We ran DFT (r2SCAN) on Ca3Si2N2 [P21/m] and found that its single-crystal elastic constant C44 is 39.1 GPa, its single-crystal elastic constant C55 is 42.9 GPa, its single-crystal elastic constant C66 is 28.4 GPa, its single-crystal elastic constant C15 is -3.7 GPa, its single-crystal elastic constant C25 is -1.3 GPa and its single-crystal elastic constant C35 is -3.1 GPa.
We ran DFT (r2SCAN) on PbWO$_{3}$(SeO$_{3}$) [P$\bar{1}$, triclinic] and found that its single-crystal elastic constant C24 is -1.6 GPa, its single-crystal elastic constant C25 is -0.1 GPa, its single-crystal elastic constant C26 is 0.6 GPa, its single-crystal elastic constant C34 is 1.9 GPa, its single-crystal elastic constant C35 is -6.0 GPa and its single-crystal elastic constant C36 is 1.0 GPa.
We ran r²SCAN+rVV10 on C$_{12}$H$_{6}$N$_{4}$ [P$\bar{1}$, triclinic] and found that its single-crystal elastic constant C24 is 3.9 GPa, its single-crystal elastic constant C25 is -1.8 GPa, its single-crystal elastic constant C26 is 0.2 GPa, its single-crystal elastic constant C34 is 13.3 GPa, its single-crystal elastic constant C35 is -22.6 GPa and its single-crystal elastic constant C36 is 2.9 GPa.
We ran r²SCAN+U on trivanadium heptoxide (V$_{3}$O$_{7}$) [C2/c, monoclinic] and found that its single-crystal elastic constant C46 is -8.5 GPa.
We ran r²SCAN+U on CuCoAs$_{2}$O$_{7}$ [P1, triclinic] and found that its single-crystal elastic constant C11 is 157 GPa, its single-crystal elastic constant C12 is 96.5 GPa, its single-crystal elastic constant C13 is 78.2 GPa, its single-crystal elastic constant C22 is 182 GPa, its single-crystal elastic constant C23 is 81.2 GPa and its single-crystal elastic constant C33 is 155 GPa.
When CaCr$_{2}$HfO$_{6}$ (calcium chromium hafnium oxide) [R3, rhombohedral] is calculated with r²SCAN+U, the single-crystal elastic constant C11 is 331 GPa, the single-crystal elastic constant C12 is 159 GPa, the single-crystal elastic constant C13 is 113 GPa, the single-crystal elastic constant C33 is 214 GPa, the single-crystal elastic constant C44 is 99.1 GPa and the single-crystal elastic constant C14 is -8.1 GPa.
We ran DFT (r2SCAN) on the Hf-Nb-Mo compound HfNbMo$_{6}$ [Amm2, orthorhombic] and found that its single-crystal elastic constant C11 is 352 GPa, its single-crystal elastic constant C12 is 150 GPa, its single-crystal elastic constant C13 is 204 GPa, its single-crystal elastic constant C22 is 401 GPa, its single-crystal elastic constant C23 is 144 GPa and its single-crystal elastic constant C33 is 351 GPa.
When Sc$_{2}$Fe$_{2}$Ge$_{2}$C [C2/m, monoclinic] is calculated with DFT (r2SCAN), the single-crystal elastic constant C46 is 0.0 GPa.
When LiWCl$_{6}$ (lithium tungsten chloride) [P1, triclinic] is calculated with r²SCAN+U+rVV10, the single-crystal elastic constant C24 is -2.7 GPa, the single-crystal elastic constant C25 is 0.9 GPa, the single-crystal elastic constant C26 is -2.7 GPa, the single-crystal elastic constant C34 is -2.4 GPa, the single-crystal elastic constant C35 is -3.4 GPa and the single-crystal elastic constant C36 is 0.5 GPa.
When monoclinic Y4PtPSe2 [P2/m] is calculated with DFT (r2SCAN), the single-crystal elastic constant C11 is 117 GPa, the single-crystal elastic constant C12 is 48.0 GPa, the single-crystal elastic constant C13 is 62.4 GPa, the single-crystal elastic constant C22 is 139 GPa, the single-crystal elastic constant C23 is 54.4 GPa and the single-crystal elastic constant C33 is 116 GPa.
We ran DFT (r2SCAN) on Ca$_{3}$Au$_{2}$Ge$_{4}$ (calcium gold germanide) [C2/m, monoclinic] and found that its single-crystal elastic constant C46 is -8.5 GPa.
When the Ca-Sc-Pd compound Ca$_{2}$ScPd$_{2}$ [P4/mbm, tetragonal] is calculated with DFT (r2SCAN), the single-crystal elastic constant C11 is 92.1 GPa, the single-crystal elastic constant C12 is 54.5 GPa, the single-crystal elastic constant C13 is 47.4 GPa, the single-crystal elastic constant C33 is 77.3 GPa, the single-crystal elastic constant C44 is 32.2 GPa and the single-crystal elastic constant C66 is 25.9 GPa.
When the Sc-Zr-Ni compound Sc$_{3}$ZrNi$_{2}$ [Pmc2$_{1}$, orthorhombic] is calculated with DFT (r2SCAN), the single-crystal elastic constant C11 is 134 GPa, the single-crystal elastic constant C12 is 73.2 GPa, the single-crystal elastic constant C13 is 63.4 GPa, the single-crystal elastic constant C22 is 142 GPa, the single-crystal elastic constant C23 is 73.7 GPa and the single-crystal elastic constant C33 is 120 GPa.
We ran DFT (r2SCAN) on Y$_{2}$Ni$_{2}$Si (yttrium nickel silicide) [Immm, orthorhombic] and found that its single-crystal elastic constant C44 is 30.8 GPa, its single-crystal elastic constant C55 is 23.0 GPa and its single-crystal elastic constant C66 is 69.8 GPa.
We ran r²SCAN+rVV10 on BiSn$_{4}$S$_{7}$ (bismuth tin sulfide) [Cm, monoclinic] and found that its single-crystal elastic constant C44 is 16.4 GPa, its single-crystal elastic constant C55 is 17.9 GPa, its single-crystal elastic constant C66 is 37.9 GPa, its single-crystal elastic constant C15 is -1.2 GPa, its single-crystal elastic constant C25 is 2.0 GPa and its single-crystal elastic constant C35 is 3.5 GPa.
We ran DFT (r2SCAN) on IrTeSe$_{2}$ [P1, triclinic] and found that its single-crystal elastic constant C44 is 31.9 GPa, its single-crystal elastic constant C55 is 15.1 GPa, its single-crystal elastic constant C66 is 21.5 GPa, its single-crystal elastic constant C14 is -0.4 GPa, its single-crystal elastic constant C15 is 0.0 GPa and its single-crystal elastic constant C16 is 12.9 GPa.